Computed values

TaIr2 (P2/m) by DFT (LDA) → density of states within about 0.4 eV of the Fermi energy 0.508 states/eV per atom
Al₅Nb (Amm2) by DFT (PBEsol) → density of states within about 0.2 eV of the Fermi energy 0.389 states/eV per atom, VRH shear modulus G 36.39 GPa, modulus of elasticity (Hill average) 98.14 GPa, Drude ħω_p (rms average over x, y and z) 5.118 eV, direction-averaged resistivity scaling figure of merit (ρ0λ) 13.81 10⁻¹⁶ Ω m², VRH Poisson's ratio 0.349
AgFe₄Pd₆Zn (I4/mmm) by SevenNet-0 (machine-learned potential) → vt (polycrystal) 1.953 km s⁻¹, Debye temperature ΘD from the average sound velocity 269.4 K
barium tetrafluorostannate (BaSnF₄) (Amm2) by PBEsol+D3 → vt (polycrystal) 1.950 km s⁻¹, Debye temperature ΘD from the average sound velocity 248.3 K
Ti2InC (P63/mmc) by DFT (LDA) → density of states within about 0.2 eV of the Fermi energy 0.307 states/eV per atom
Heusler LuCu2In (Fm-3m) by DFT (r2SCAN) → volumetric mass density 10.12 g/cm3, mean nearest-neighbour (NN) spacing 2.811 Å, cell length a 6.492 Å, ⟨d⟩ from the Cu site to its 8 NNs 2.811 Å; vs experiment: a = 6.509 Å (MnCu2Al type)
TaW₂ (Fd3̄m) by DFT (PBEsol) → intrinsic resistivity at 300 K 65.3 μΩ·cm
Cl₂CsIn (R3̄m) by DFT (PBEsol) → electron band mass 0.48 m0
HfTi2Ga3 (P-3m1) by PBEsol+SOC → density of states within about 0.2 eV of the Fermi energy 0.944 states/eV per atom
CdKP (P6₃/mmc) by DFT (PBEsol) → formation energy -0.34 eV per atom
In₂La₃ (I4/mmm) by HSEsol → density of states within about 0.2 eV of the Fermi energy 1.141 states/eV per atom
GeMg₂P₄Sn (I4̄) by DFT (r2SCAN) → static relative permittivity 10.7
MoS₆TaZr (P3m1) by r²SCAN+D3(BJ) → lowest optical phonon frequency at Γ (imaginary shown as negative) 20.27 1/cm
Cd₅Se₂Te₄Zn (P3m1) by DFT (PBEsol) → calculated band gap 0.26 eV
AuK₃O₂ (Ibam), on the lattice of K3AgO2 by SevenNet-l3i5 (machine-learned potential) (remark: without LO-TO splitting) → highest phonon wavenumber at q = 0 (without LO–TO splitting) 395 1/cm
MgS₂SeZn₂ (P3m1) by PET-OMat-S (machine-learned potential) → c44 19.77 GPa, VRH Poisson's ratio 0.315, longitudinal wave velocity of the polycrystalline aggregate 4.979 km s⁻¹, vt (polycrystal) 2.586 km s⁻¹, Debye temperature ΘD from the average sound velocity 306.1 K